- Mg2Zn2S3Te [P3m1]: MACE-MPA-0 (machine-learned potential) cell volume per atom 24.1 Å³/atom
- W4S5Se3 [P3m1], at 1.5 GPa: HSE06+D3(BJ) calculated band gap Eg 1.02 eV